Computed values

When a hafnium dopant on a dysprosium site in Heusler DyCu2In (on 1 of 8 sublattice sites) is calculated with PBEsol, the ΔE_sub is -0.18 eV.
We ran r²SCAN+D3(BJ) on a neutral missing fluorine atom (4-fold site) in Fr3LuF6 in No. 87 (supercell size: 30 atoms) and found that its net spin magnetization integrated over the cell is 1 Bohr magnetons and its maximum site-projected spin moment is 0.039 Bohr magnetons.